crystal; case; theory; remark; IP [eV]
Ga2SeS; nanosheet, 2L, parallel, top-layer Se over bottom-layer S; optB88-vdW; doubtful; 6.30
CdF2; nanosheet, 2L, parallel, top-layer F over bottom-layer Cd; HSEsol; -; 10.26
MoTe2; nanosheet; rev-vdW-DF2; -; 5.09
ZrS2; nanosheet; DFT-LDA; -; 6.49
ScSbSe2Te; nanosheet, 2L, parallel, top-layer Te over bottom-layer Sb; r²SCAN; doubtful: the smearing may have much effect on the result; 3.83
Sb2Se2Te; nanosheet; PBE+D3(BJ); doubtful; 4.91
GaTe; nanosheet, parallel bilayer, Te-on-Te stacking; DFT-LDA; -; 5.28
MoS2; sheet, two layers, parallel, S over a hollow; HSE; doubtful; 5.77
ScSbTe3; nanosheet; r2SCAN+D3(BJ); doubtful; 4.64
WS2; sheet; PW91; -; 5.73
NiClBr; sheet, two layers, parallel, Cl over Ni; MS2; doubtful; 6.11
MoSSe; sheet, two layers, parallel, S over a hollow; r²SCAN; doubtful; 4.57
SnSe2; sheet, two layers, parallel, Se over Sn; r2SCAN+D3(BJ); -; 6.31
BiSbSe2Te; nanosheet, 2L, parallel, top-layer Se over bottom-layer Te; PBE+D3; -; 5.30
InSe; nanosheet, two stacked monolayers, same orientation, selenium over hollow sites; PBE+D3(BJ); -; 5.63
SnSSe; nanosheet, 2L, parallel, top-layer Se over bottom-layer S; r2SCAN+D3(BJ); doubtful; 6.65
GaSe; sheet, two layers, turned 180°, Se over Se; DFT-LDA; -; 5.81
VPO3; nanosheet; r2SCAN+rVV10; doubtful: a missing or small moment may come from starting with too little spin, or none; 5.27
InGaSeTe; nanosheet, double layer, 180° relative rotation, Te facing a hollow of the other layer; DFT-LDA; doubtful; 5.58
WTe2; sheet, two layers, parallel, Te over W; GGA-PBE; doubtful; 4.68
InGaS2; nanosheet, double layer, 180° relative rotation, S facing a hollow of the other layer; PBE+D3; doubtful; 5.70
CdCl2; sheet; DFT-LDA; -; 8.02
LaLuGeI2; sheet, two layers, turned 180°, I over Ge; HSE; doubtful: the run may have ended in a false, metastable or unconverged electronic or spin state; 4.33
PtSe2; nanosheet, bilayer, parallel stacking, Se above subsurface Se; GGA-PBE; -; 4.71
BiSbTe3; sheet, two layers, turned 180°, Te over Sb; DFT-LDA; -; 5.09
SnS2; nanosheet, bilayer, one layer rotated by 180°, S over deeper-lying S; PBE+D3(BJ); -; 6.72
SnZnTe2; nanosheet, double layer, 180° relative rotation, Te facing a hollow of the other layer; PBEsol+D3(BJ); doubtful; 5.62
PtO2; nanosheet; DFT-LDA; -; 6.99
Ge2SbBiSe5; nanosheet, 2L, parallel, top-layer Se over bottom-layer Sb; HSE; doubtful; 5.39
In2SeS; sheet, two layers, parallel, S over a hollow; PBE+D3(BJ); doubtful; 5.68
PtSeTe; nanosheet, bilayer, 180° twist, Te on top of Se; SCAN; doubtful; 5.74
WSSe; nanosheet, 2L, parallel, top-layer Se over bottom-layer S; LDA+SOC; doubtful; 5.79